Relaxed structures from a DFT study of a Si dangling bond (backed by three C) near the interface of nitrided SiO2 on the polar faces of 4H-SiC

They can include metastable forms and reference structures, such as a clean host or a free molecule. Learned potentials proposed many of the starting structures, and made any amorphous part.

A reaction's end (C83ClH3N13O62Si122, net moment 1 μB), relaxed in r2SCAN:
284
Lattice="11.0972 0 0 -0.4268 11.089 0 -0.4669 -0.38 26.8402" pbc="T T T"
C 7.986 0.704 0.547
C 2.027 2.06 0.712
C 3.287 7.29 0.693
C 0.209 7.95 0.682
C 10.13 2.94 0.794
C 6.343 6.517 0.752
N 5.005 1.38 0.922
C 1.216 5.06 0.862
N 8.374 8.789 0.884
N 5.405 9.569 0.864
N 2.45 10.252 0.939
N 10.543 10.973 0.895
N 7.095 3.61 0.968
N 4.193 4.287 0.97
N 9.251 5.826 1.003
Si 9.729 1.137 1.308
Si 6.68 1.905 1.35
Si 5.028 7.855 1.277
Si 1.994 8.553 1.329
Si 10.046 9.291 1.291
Si 7.103 10.01 1.252
Si 1.577 0.327 1.359
Si 3.757 2.591 1.359
Si 0.764 3.334 1.423
Si 8.777 4.138 1.427
Si 5.842 4.779 1.432
Si 2.945 5.517 1.425
Si 8.05 7.079 1.401
Si 4.139 10.761 1.359
Si -0.158 6.252 1.463
C 1.577 0.382 3.247
C 9.683 1.137 3.211
C 6.709 1.86 3.24
C 4.993 7.776 3.195
C 1.991 8.501 3.226
C 10.124 9.242 3.206
C 7.128 10.032 3.182
C 4.141 10.737 3.246
C 3.712 2.595 3.256
C 0.745 3.337 3.289
C 8.83 4.091 3.295
C 5.855 4.832 3.298
C 2.881 5.567 3.292
C -0.12 6.291 3.314
C 7.979 7.061 3.275
Si 8.836 10.49 3.842
Si 6.275 0.144 3.875
Si 3.286 0.873 3.888
Si 0.299 1.608 3.882
Si 8.406 2.357 3.886
Si 5.425 3.094 3.896
Si 2.452 3.833 3.909
Si 10.546 4.565 3.918
Si 7.556 5.332 3.917
Si 4.582 6.067 3.901
Si 1.59 6.79 3.904
Si 9.689 7.542 3.902
Si 6.698 8.301 3.856
Si 3.709 9.01 3.86
Si 0.72 9.742 3.87
C 8.834 10.485 5.749
C 6.273 0.143 5.777
C 3.287 0.878 5.782
C 0.298 1.612 5.773
C 8.41 2.357 5.78
C 5.429 3.099 5.785
C 2.445 3.839 5.792
C 10.546 4.574 5.798
C 7.555 5.33 5.798
C 4.578 6.069 5.789
C 1.585 6.796 5.794
C 9.685 7.542 5.789
C 6.692 8.288 5.766
C 3.708 9.009 5.768
C 0.724 9.741 5.768
Si 1.578 0.376 6.393
Si 9.687 1.115 6.388
Si 6.704 1.865 6.41
Si 3.724 2.606 6.406
Si 0.733 3.34 6.403
Si 8.831 4.09 6.402
Si 5.849 4.83 6.416
Si 2.873 5.568 6.41
Si -0.131 6.309 6.406
Si 7.976 7.055 6.413
Si 4.992 7.789 6.412
Si 2.004 8.519 6.415
Si 10.114 9.264 6.406
Si 7.126 10.004 6.4
Si 4.138 10.735 6.406
C 1.58 0.373 8.275
C 9.686 1.112 8.268
C 6.702 1.87 8.3
C 3.729 2.611 8.285
C 0.733 3.344 8.284
C 8.824 4.098 8.276
C 5.844 4.83 8.305
C 2.873 5.57 8.289
C -0.138 6.316 8.284
C 7.976 7.053 8.307
C 4.989 7.785 8.305
C 2.001 8.52 8.314
C 10.114 9.268 8.301
C 7.124 10.002 8.296
C 4.135 10.735 8.304
Si -0.121 -0.098 8.931
Si 7.983 0.638 8.927
Si 4.993 1.375 8.933
Si 2.03 2.087 8.884
Si 10.09 2.846 8.861
Si 7.127 3.601 8.93
Si 4.14 4.335 8.944
Si 1.159 5.103 8.886
Si 9.262 5.815 8.931
Si 6.268 6.554 8.941
Si 3.282 7.287 8.948
Si 0.287 8.03 8.947
Si 8.408 8.78 8.936
Si 5.416 9.505 8.938
Si 2.426 10.244 8.948
C 2.039 2.078 10.746
C 10.082 2.847 10.71
C 1.159 5.117 10.747
C -0.115 -0.089 10.838
C 7.984 0.646 10.825
C 4.988 1.378 10.829
C 7.133 3.608 10.825
C 9.264 5.814 10.837
C 6.269 6.555 10.841
C 8.408 8.788 10.834
C 5.409 9.497 10.839
C 4.14 4.339 10.854
C 3.269 7.281 10.855
C 0.272 8.028 10.857
C 2.419 10.24 10.861
Si 0.727 3.345 11.15
Si 9.705 1.156 11.433
Si 6.695 1.885 11.438
Si 8.86 4.073 11.435
Si 7.982 7.059 11.444
Si 7.115 10.014 11.447
Si 1.585 0.404 11.501
Si 3.699 2.611 11.462
Si 5.859 4.829 11.48
Si 2.838 5.552 11.489
Si -0.125 6.286 11.489
Si 4.973 7.764 11.478
Si 1.976 8.507 11.485
Si 10.112 9.289 11.48
Si 4.135 10.74 11.458
C 0.731 3.339 12.874
C 9.721 1.185 13.33
C 6.681 1.897 13.308
C 8.895 4.062 13.345
C 7.989 7.078 13.327
C 7.105 10.022 13.337
C 4.132 10.731 13.349
C 3.681 2.622 13.373
C 5.897 4.83 13.397
C 2.821 5.518 13.422
C -0.131 6.263 13.445
C 4.946 7.745 13.398
C 1.956 8.5 13.37
C 10.104 9.32 13.395
C 1.586 0.427 13.495
Si 6.25 0.179 13.946
Si 0.354 1.851 13.899
Si 8.403 2.375 13.925
Si 2.208 3.752 13.891
Si -0.381 4.392 13.898
Si 7.656 5.338 13.948
Si 6.667 8.282 13.935
Si 3.667 9.008 13.923
Si 8.803 10.571 13.946
Si 3.327 0.901 14.011
Si 5.414 3.132 13.995
Si 9.68 7.589 13.973
Si 4.553 5.971 14.073
Si 1.569 6.747 14.086
Si 0.709 9.757 14.079
H 6.258 6.608 15.14
C 0.729 3.308 15.195
O 8.064 5.378 15.549
O 3.463 8.99 15.545
O 3.633 0.975 15.637
O 8.389 2.216 15.569
O 8.571 10.776 15.579
N 6.304 0.444 15.686
O 4.417 5.622 15.709
N 9.542 7.742 15.69
N 5.365 3.107 15.76
N 0.725 9.448 15.831
N 1.651 6.824 15.867
Cl 6.512 8.489 16.009
Si 7.926 0.777 16.197
Si 5.052 1.47 16.3
H 0.711 3.283 16.283
Si 2.13 8.471 16.302
Si 9.054 6.277 16.457
Si 4.979 4.484 16.744
O 10.432 5.425 16.731
Si -0.616 8.768 16.716
Si 0.663 6.268 17.196
O 6.12 5.187 17.672
O 0.06 7.69 17.745
O 7.917 0.864 17.78
O 8.289 6.685 17.794
O 2.599 8.467 17.828
O 9.736 9.663 17.842
O 4.907 1.507 17.92
O 3.918 3.921 17.869
Si 6.912 6.3 18.535
O 1.215 5.668 18.621
O 0.326 0.601 18.806
Si 4.008 2.575 18.78
O 6.019 7.633 18.752
O 2.526 1.983 19.007
Si 10.026 10.45 19.221
Si 7.642 0.379 19.289
O 6.07 10.309 19.346
Si 2.498 8.852 19.38
O 2.127 10.424 19.451
Si 1.737 0.726 19.597
O 9.037 -0.216 19.806
Si 5.573 8.807 19.773
O 7.453 5.723 19.938
Si 0.711 6.372 20.035
O 3.981 8.739 19.995
O 10.168 6.192 20.123
O 1.457 7.834 20.108
O 7.423 1.728 20.152
O 4.656 2.796 20.234
O -0.369 9.782 20.562
Si 8.832 5.493 20.761
O 8.969 3.868 20.904
O 1.379 0.862 21.186
O 6.235 8.42 21.186
Si 7.943 2.691 21.361
O 1.218 5.642 21.395
Si 5.152 2.604 21.756
Si 0.206 10.647 21.836
O 6.574 3.368 21.929
O 5.454 1.057 22.16
O 8.579 6.147 22.21
O 7.589 10.415 22.167
O 8.676 1.812 22.512
Si 6.609 9.194 22.536
O 10.523 -0.014 22.797
O 4.005 3.108 22.763
O 1.278 9.892 22.792
Si 8.974 0.301 23.015
Si 1.31 5.774 22.998
O 5.312 9.799 23.28
O 2.358 6.919 23.443
Si 5.284 0.232 23.543
Si 7.739 6.604 23.492
O 7.353 8.161 23.486
O 1.848 4.366 23.552
O 6.403 5.703 23.659
O -0.086 6.118 23.729
O 3.72 0.226 23.866
Si 3.2 3.654 24.043
Si 2.042 10.352 24.154
O 8.614 -0.007 24.581
O 4.598 7.315 24.694
O 6.137 0.871 24.785
O 4.212 4.675 24.785
Si 5.307 5.859 24.826
O 8.645 6.511 24.806
Si 3.001 7.522 24.789
O 2.583 9.057 24.931
O 1.509 0.125 25.12
O 2.657 2.526 25.07
Si 10.138 6.042 25.09
O -0.051 2.148 25.202
O 8.275 2.361 25.343
Si 7.6 0.863 25.516
O 9.996 4.46 25.458
Si 1.427 1.647 25.676
Si 9.739 2.904 25.815
O 2.531 6.699 26.116
O -0.283 7.143 26.112
O 6.141 5.864 26.204
H 0.795 4.685 26.613

A reaction's end (C83ClH3N13O62Si122, net moment 1 μB), relaxed in HSE06:
284
Lattice="11.0972 0 0 -0.4268 11.089 0 -0.4669 -0.38 26.8402" pbc="T T T"
C 7.993 0.705 0.562
C 2.036 2.062 0.729
C 3.294 7.293 0.702
C 0.211 7.946 0.69
C 10.137 2.939 0.818
C 6.341 6.519 0.762
N 5.011 1.379 0.945
C 1.221 5.061 0.883
N 8.377 8.789 0.906
N 5.41 9.569 0.887
N 10.548 10.972 0.916
N 7.1 3.61 0.99
N 4.199 4.287 0.992
N 9.253 5.825 1.024
N 2.454 10.251 0.96
Si 9.735 1.135 1.327
Si 5.031 7.857 1.302
Si 1.996 8.552 1.344
Si 10.05 9.289 1.31
Si 7.107 10.01 1.273
Si 1.582 0.325 1.375
Si 6.686 1.905 1.369
Si 3.765 2.591 1.381
Si 0.772 3.334 1.443
Si 8.78 4.138 1.448
Si 2.951 5.519 1.442
Si 8.051 7.078 1.417
Si 4.143 10.76 1.382
Si 5.847 4.78 1.452
Si -0.156 6.251 1.482
C 9.686 1.136 3.226
C 4.995 7.777 3.211
C 1.994 8.499 3.238
C 10.128 9.241 3.219
C 7.131 10.033 3.196
C 1.58 0.382 3.26
C 6.713 1.859 3.255
C 3.715 2.595 3.271
C 0.749 3.336 3.305
C 8.834 4.09 3.312
C 5.859 4.832 3.314
C 2.885 5.568 3.306
C -0.118 6.291 3.33
C 7.98 7.06 3.288
C 4.144 10.736 3.263
Si 6.279 0.143 3.888
Si 3.288 0.873 3.9
Si 0.302 1.608 3.894
Si 8.409 2.356 3.899
Si 5.429 3.092 3.906
Si 2.456 3.833 3.922
Si 10.55 4.564 3.931
Si 7.559 5.332 3.93
Si 4.586 6.067 3.914
Si 1.593 6.79 3.917
Si 9.691 7.541 3.913
Si 6.701 8.302 3.869
Si 3.711 9.009 3.872
Si 0.724 9.741 3.88
Si 8.84 10.489 3.854
C 6.276 0.142 5.784
C 3.288 0.879 5.789
C 0.3 1.612 5.782
C 8.412 2.355 5.788
C 5.432 3.097 5.79
C 2.447 3.839 5.802
C 10.549 4.573 5.807
C 7.557 5.329 5.806
C 4.58 6.068 5.797
C 1.588 6.795 5.802
C 9.688 7.542 5.795
C 6.695 8.287 5.773
C 3.71 9.008 5.776
C 0.727 9.74 5.774
C 8.836 10.484 5.756
Si 1.58 0.374 6.398
Si 9.69 1.114 6.393
Si 6.706 1.864 6.415
Si 3.727 2.605 6.411
Si 0.736 3.34 6.41
Si 8.832 4.088 6.407
Si 5.851 4.827 6.419
Si 2.876 5.568 6.416
Si -0.128 6.309 6.41
Si 7.978 7.055 6.418
Si 4.994 7.789 6.418
Si 2.007 8.518 6.422
Si 10.118 9.263 6.409
Si 7.128 10.003 6.406
Si 4.139 10.735 6.409
C 1.581 0.371 8.277
C 9.688 1.11 8.269
C 6.703 1.869 8.302
C 3.73 2.61 8.287
C 0.734 3.343 8.29
C 8.824 4.095 8.276
C 5.845 4.825 8.302
C 2.876 5.569 8.292
C -0.135 6.316 8.284
C 7.98 7.05 8.308
C 4.99 7.784 8.306
C 2.003 8.518 8.318
C 10.118 9.267 8.3
C 7.125 10.001 8.297
C 4.134 10.736 8.3
Si -0.12 -0.1 8.93
Si 7.984 0.638 8.927
Si 4.994 1.373 8.931
Si 2.032 2.085 8.882
Si 10.089 2.844 8.861
Si 7.128 3.599 8.93
Si 4.142 4.334 8.943
Si 1.161 5.104 8.886
Si 9.266 5.81 8.93
Si 6.269 6.548 8.935
Si 0.289 8.029 8.947
Si 8.412 8.779 8.932
Si 5.413 9.506 8.934
Si 2.426 10.242 8.947
Si 3.285 7.286 8.953
C 2.04 2.075 10.742
C 10.08 2.843 10.709
C 1.162 5.118 10.746
C -0.115 -0.09 10.836
C 7.984 0.643 10.815
C 4.987 1.377 10.826
C 7.134 3.605 10.824
C 9.268 5.809 10.826
C 6.27 6.536 10.822
C 8.419 8.79 10.82
C 5.396 9.506 10.823
C 4.142 4.336 10.851
C 3.28 7.28 10.852
C 0.275 8.025 10.857
C 2.415 10.238 10.859
Si 0.726 3.344 11.133
Si 9.699 1.151 11.426
Si 6.698 1.88 11.427
Si 8.86 4.075 11.43
Si 7.972 7.067 11.427
Si 7.107 9.993 11.435
Si 4.132 10.738 11.444
Si 1.582 0.403 11.493
Si 3.699 2.61 11.452
Si 5.861 4.828 11.47
Si 2.844 5.553 11.479
Si -0.129 6.284 11.481
Si 5.011 7.768 11.478
Si 1.983 8.5 11.473
Si 10.112 9.287 11.469
C 0.726 3.337 12.857
C 9.722 1.183 13.327
C 6.676 1.904 13.298
C 8.021 7.04 13.304
C 7.11 10.07 13.325
C 4.128 10.721 13.342
C 3.679 2.62 13.361
C 8.897 4.057 13.353
C 5.899 4.843 13.392
C 2.816 5.504 13.419
C -0.134 6.26 13.441
C 4.915 7.712 13.412
C 1.952 8.492 13.369
C 10.098 9.318 13.388
C 1.582 0.424 13.484
Si 6.674 8.283 13.541
Si 6.245 0.19 13.932
Si 0.35 1.85 13.88
Si 8.4 2.365 13.919
Si 2.201 3.741 13.871
Si -0.379 4.389 13.887
Si 7.66 5.33 13.932
Si 3.659 8.994 13.895
Si 8.799 10.574 13.943
Si 3.323 0.9 13.993
Si 5.412 3.139 13.979
Si 9.673 7.587 13.968
Si 4.535 5.957 14.055
Si 1.562 6.733 14.072
Si 0.704 9.753 14.057
C 0.73 3.305 15.171
O 7.952 5.451 15.547
O 3.492 8.935 15.547
O 3.627 0.975 15.618
O 8.379 2.199 15.562
O 8.551 10.756 15.578
N 6.284 0.444 15.673
N 5.355 3.116 15.743
O 4.53 5.675 15.7
N 9.483 7.779 15.687
N 0.731 9.428 15.806
N 1.635 6.797 15.855
Cl 6.381 8.473 16.144
H 5.069 8.646 16.098
Si 7.908 0.764 16.184
Si 5.04 1.484 16.279
H 0.715 3.275 16.258
Si 2.109 8.435 16.286
Si 8.986 6.309 16.445
Si 5.001 4.496 16.735
O 10.367 5.446 16.693
Si -0.621 8.776 16.697
Si 0.616 6.254 17.171
O 6.121 5.16 17.712
O 0.051 7.687 17.711
O 7.887 0.838 17.767
O 3.919 3.93 17.846
O 8.242 6.719 17.794
O 2.607 8.452 17.803
O 9.79 9.691 17.836
O 4.891 1.517 17.896
O 1.162 5.653 18.598
Si 6.892 6.289 18.565
O 0.277 0.659 18.841
Si 3.995 2.582 18.756
O 5.962 7.586 18.832
O 2.512 1.986 18.968
Si 10.02 10.47 19.228
Si 7.619 0.348 19.273
Si 2.462 8.856 19.349
O 6.043 10.285 19.339
O 2.063 10.42 19.376
Si 1.719 0.742 19.577
O 9.002 -0.272 19.779
Si 5.53 8.802 19.806
O 7.463 5.712 19.949
Si 0.69 6.363 20.021
O 3.933 8.769 19.992
O 7.418 1.694 20.14
O 10.155 6.174 20.129
O 1.423 7.832 20.064
O 4.625 2.768 20.224
O -0.371 9.824 20.575
Si 8.831 5.463 20.771
O 8.961 3.838 20.889
O 1.42 0.873 21.176
O 6.168 8.448 21.231
Si 7.925 2.67 21.342
O 1.212 5.667 21.392
Si 5.136 2.593 21.743
Si 0.216 10.686 21.842
O 6.556 3.361 21.884
O 5.452 1.058 22.18
O 8.583 6.098 22.227
O 7.639 10.378 22.176
O 8.636 1.802 22.509
Si 6.625 9.196 22.566
O 10.538 0.051 22.794
O 4.003 3.106 22.756
O 1.276 9.926 22.804
Si 8.978 0.307 23.021
Si 1.307 5.776 22.997
O 5.37 9.829 23.347
O 1.855 4.364 23.521
Si 7.748 6.577 23.503
O 2.346 6.918 23.457
O 7.367 8.131 23.475
Si 5.301 0.251 23.576
O 6.412 5.684 23.685
O -0.08 6.105 23.748
O 3.739 0.218 23.89
Si 3.198 3.655 24.033
Si 2.048 10.361 24.168
O 8.609 0.004 24.583
O 4.593 7.308 24.67
O 6.145 0.909 24.81
O 4.205 4.676 24.776
Si 5.3 5.857 24.833
O 8.655 6.501 24.816
Si 3.001 7.522 24.794
O 2.575 9.054 24.928
O 1.524 0.135 25.138
O 2.652 2.539 25.068
Si 10.147 6.038 25.111
O -0.04 2.155 25.228
O 8.295 2.364 25.363
Si 7.61 0.874 25.533
O 10.01 4.462 25.489
Si 1.438 1.655 25.694
Si 9.753 2.907 25.844
O 2.558 6.716 26.137
O -0.285 7.139 26.137
O 6.108 5.877 26.222
H 0.796 4.684 26.635

A reaction's end (C83ClH3N13O62Si122, net moment 1 μB), relaxed in HSE06:
284
Lattice="11.0972 0 0 -0.4268 11.089 0 -0.4669 -0.38 26.8402" pbc="T T T"
C 7.99 0.701 0.558
C 2.033 2.06 0.727
C 3.289 7.292 0.703
C 0.206 7.944 0.69
C 10.132 2.938 0.817
C 6.338 6.518 0.763
N 5.007 1.377 0.945
C 1.216 5.059 0.883
N 8.373 8.787 0.907
N 5.406 9.567 0.889
N 10.545 10.97 0.916
N 7.096 3.608 0.99
N 4.194 4.284 0.994
N 9.248 5.823 1.027
N 2.45 10.249 0.961
Si 9.731 1.133 1.325
Si 5.027 7.855 1.301
Si 1.992 8.55 1.345
Si 10.046 9.287 1.31
Si 7.104 10.008 1.272
Si 1.578 0.324 1.374
Si 6.683 1.902 1.366
Si 3.761 2.589 1.381
Si 0.767 3.331 1.44
Si 8.776 4.136 1.448
Si 2.947 5.517 1.44
Si 8.046 7.077 1.418
Si 4.139 10.758 1.381
Si 5.843 4.778 1.451
Si -0.161 6.249 1.481
C 9.682 1.134 3.225
C 4.991 7.774 3.212
C 1.99 8.498 3.24
C 10.124 9.239 3.22
C 7.127 10.03 3.197
C 1.577 0.38 3.261
C 6.709 1.857 3.254
C 3.712 2.592 3.272
C 0.745 3.334 3.305
C 8.83 4.088 3.312
C 5.855 4.83 3.314
C 2.881 5.566 3.306
C -0.122 6.289 3.33
C 7.976 7.058 3.29
C 4.14 10.734 3.264
Si 6.275 0.141 3.887
Si 3.285 0.871 3.901
Si 0.298 1.605 3.893
Si 8.405 2.353 3.898
Si 5.425 3.091 3.906
Si 2.452 3.83 3.921
Si 10.546 4.561 3.93
Si 7.555 5.33 3.93
Si 4.582 6.064 3.914
Si 1.588 6.788 3.916
Si 9.687 7.539 3.913
Si 6.696 8.3 3.869
Si 3.707 9.007 3.873
Si 0.72 9.739 3.881
Si 8.836 10.487 3.853
C 6.272 0.14 5.786
C 3.286 0.875 5.792
C 0.296 1.608 5.782
C 8.408 2.352 5.788
C 5.429 3.095 5.793
C 2.444 3.836 5.801
C 10.545 4.57 5.807
C 7.553 5.327 5.808
C 4.576 6.065 5.798
C 1.583 6.793 5.803
C 9.683 7.539 5.797
C 6.69 8.285 5.774
C 3.706 9.005 5.777
C 0.722 9.738 5.776
C 8.832 10.481 5.757
Si 1.577 0.371 6.398
Si 9.686 1.111 6.393
Si 6.703 1.862 6.416
Si 3.724 2.602 6.411
Si 0.732 3.336 6.408
Si 8.829 4.086 6.406
Si 5.848 4.826 6.421
Si 2.872 5.565 6.415
Si -0.133 6.306 6.41
Si 7.974 7.052 6.418
Si 4.99 7.786 6.417
Si 2.002 8.515 6.421
Si 10.113 9.26 6.411
Si 7.124 10.001 6.406
Si 4.136 10.731 6.412
C 1.578 0.367 8.277
C 9.684 1.107 8.271
C 6.7 1.866 8.304
C 3.728 2.607 8.288
C 0.731 3.34 8.288
C 8.821 4.093 8.277
C 5.841 4.825 8.308
C 2.872 5.565 8.291
C -0.141 6.312 8.285
C 7.975 7.049 8.309
C 4.986 7.781 8.307
C 1.998 8.515 8.317
C 10.112 9.264 8.303
C 7.121 9.998 8.299
C 4.133 10.731 8.307
Si -0.123 -0.102 8.931
Si 7.98 0.634 8.927
Si 4.991 1.37 8.934
Si 2.029 2.081 8.882
Si 10.086 2.841 8.859
Si 7.124 3.597 8.931
Si 4.138 4.331 8.944
Si 1.157 5.1 8.884
Si 9.26 5.809 8.929
Si 6.266 6.55 8.938
Si 3.279 7.282 8.948
Si 0.284 8.025 8.946
Si 8.405 8.776 8.935
Si 5.413 9.5 8.939
Si 2.423 10.239 8.95
C 2.038 2.071 10.741
C 10.077 2.84 10.705
C 1.156 5.113 10.742
C -0.117 -0.093 10.836
C 7.981 0.641 10.822
C 4.985 1.372 10.827
C 7.13 3.604 10.822
C 9.261 5.808 10.832
C 6.266 6.55 10.832
C 3.265 7.274 10.85
C 8.405 8.784 10.828
C 5.404 9.49 10.837
C 4.139 4.334 10.851
C 0.267 8.022 10.852
C 2.415 10.234 10.859
Si 0.724 3.339 11.133
Si 9.701 1.15 11.428
Si 6.692 1.881 11.432
Si 8.858 4.068 11.43
Si 7.979 7.054 11.432
Si 7.111 10.009 11.439
Si 1.582 0.399 11.498
Si 3.696 2.605 11.456
Si 5.857 4.828 11.473
Si 2.834 5.545 11.482
Si -0.129 6.281 11.483
Si 4.969 7.755 11.471
Si 1.971 8.5 11.476
Si 10.108 9.285 11.472
Si 4.131 10.733 11.454
C 0.726 3.333 12.856
C 9.718 1.179 13.322
C 6.677 1.896 13.298
C 8.896 4.055 13.342
C 7.98 7.071 13.309
C 7.099 10.019 13.327
C 4.127 10.72 13.343
C 3.679 2.619 13.362
C 5.899 4.84 13.388
C 2.813 5.507 13.416
C -0.139 6.255 13.433
C 4.947 7.726 13.385
C 1.95 8.489 13.357
C 10.098 9.316 13.382
C 1.583 0.421 13.487
Si 6.245 0.177 13.935
Si 0.351 1.845 13.881
Si 8.4 2.366 13.918
Si 2.201 3.74 13.873
Si -0.381 4.385 13.885
Si 7.659 5.332 13.923
Si 6.665 8.281 13.909
Si 3.663 8.991 13.911
Si 8.796 10.565 13.936
Si 3.327 0.897 14.001
Si 5.412 3.136 13.983
Si 4.539 5.964 14.048
Si 9.67 7.585 13.959
Si 1.556 6.737 14.075
Si 0.704 9.747 14.064
C 0.726 3.3 15.169
O 7.989 5.427 15.529
O 3.441 8.957 15.526
O 3.638 0.985 15.622
O 8.388 2.206 15.558
O 8.555 10.766 15.566
N 6.3 0.452 15.668
N 5.364 3.121 15.742
O 4.521 5.669 15.684
N 9.525 7.748 15.672
N 0.714 9.43 15.809
N 1.631 6.802 15.853
Cl 6.486 8.343 15.948
Si 7.919 0.77 16.184
Si 5.054 1.487 16.284
H 0.71 3.272 16.256
Si 2.106 8.446 16.281
Si 9.018 6.286 16.432
Si 5.007 4.507 16.729
O 10.398 5.421 16.682
Si -0.627 8.763 16.698
Si 0.625 6.255 17.175
H 4.606 9.972 17.425
O 6.128 5.182 17.696
O 0.034 7.676 17.721
O 7.9 0.85 17.765
O 3.928 3.945 17.844
O 8.297 6.675 17.794
O 2.56 8.449 17.808
O 9.761 9.675 17.832
O 4.92 1.544 17.901
Si 6.922 6.304 18.541
O 1.171 5.658 18.605
O 0.347 0.613 18.783
Si 4.015 2.601 18.76
O 6.044 7.645 18.758
O 2.542 1.986 18.977
Si 10.046 10.47 19.206
Si 7.654 0.387 19.284
Si 2.493 8.848 19.356
O 6.097 10.316 19.391
O 2.131 10.421 19.433
Si 1.757 0.731 19.574
O 9.061 -0.184 19.784
Si 5.574 8.813 19.772
O 7.46 5.733 19.945
Si 0.7 6.373 20.026
O 3.979 8.731 19.96
O 7.43 1.738 20.136
O 10.162 6.197 20.136
O 1.451 7.831 20.084
O 4.643 2.805 20.226
O -0.356 9.814 20.555
Si 8.831 5.493 20.77
O 8.967 3.869 20.905
O 1.401 0.881 21.16
O 6.2 8.425 21.201
Si 7.936 2.696 21.351
O 1.211 5.663 21.395
Si 5.146 2.615 21.746
Si 0.216 10.684 21.824
O 6.567 3.377 21.905
O 5.452 1.076 22.171
O 8.576 6.133 22.222
O 7.63 10.388 22.158
O 8.646 1.81 22.506
Si 6.621 9.196 22.535
O 10.534 0.036 22.779
O 4.007 3.12 22.759
O 1.278 9.933 22.792
Si 8.978 0.307 23.005
Si 1.304 5.776 22.998
O 5.35 9.827 23.293
O 1.852 4.366 23.53
Si 7.742 6.599 23.501
O 2.343 6.919 23.46
O 7.354 8.152 23.479
Si 5.298 0.249 23.553
O 6.408 5.701 23.685
O -0.083 6.104 23.75
O 3.738 0.223 23.881
Si 3.199 3.661 24.037
Si 2.046 10.367 24.156
O 8.614 0.002 24.57
O 4.588 7.317 24.682
O 6.147 0.887 24.797
O 4.205 4.683 24.782
Si 5.298 5.866 24.835
O 8.651 6.515 24.813
Si 2.995 7.528 24.795
O 2.569 9.06 24.923
O 1.523 0.141 25.129
O 2.655 2.543 25.072
Si 10.139 6.041 25.108
O -0.041 2.162 25.228
O 8.29 2.358 25.362
Si 7.61 0.864 25.521
O 9.993 4.465 25.489
Si 1.437 1.658 25.689
Si 9.747 2.907 25.84
O 2.548 6.723 26.138
O -0.29 7.137 26.139
O 6.109 5.88 26.224
H 0.79 4.683 26.634
